Calculated properties

compound, symmetry, case, method, remark, result
Al2Sr3As4, "C2/c, no. 15", As on the Al site (As(Al)), r2SCAN+rVV10 with HSE06 band edges, -, transition level above valence band (-1/-2) 1.30 eV; transition level below conduction band (-1/-2) 0.48 eV
Ir12Ba7B12, "R-3m, no. 166", "neutral B vacancy defect (Vac(B)), site 18f at 0.44 0 0, B-rich", r2SCAN, -, unrelaxed formation energy 2.43 eV; change of net moment 0.0 μB
KRaGdWO6, F-43m, "O migration by the interstitial mechanism, charge: -2, path: the easiest", r2SCAN on a learned potential's paths, -, migration barrier 1.26 eV
Sn0.244Ge0.756Te, "Fm-3m, no. 225", random solid solution, r2SCAN+rVV10, "The cell didn't keep the structure that is given, since the atoms of one kind of site moved 0.16 Å together, so its values are those of a distorted form", mean lengths of the given structures bonds (Ge–Te) 3.05 Å; mean lengths of the given structures bonds (Sn–Te) 3.13 Å